Computed values

monoclinic hafnium oxide, Te atom occupying an O lattice site (Te_O), O site type: 4 × Hf at mean 2.20 Å, spin polarization 1 μB at q = +3 and 0 μB at q = +2, metastable minimum used for q = +2 by r2SCAN (remark: it has rearranged away from the named sites; one charge is never the lowest (negative U); this method missed its lab check) -> (3+/2+) level relative to the valence band maximum 1.66 eV, (3+/2+) level's depth below the conduction band minimum 2.93 eV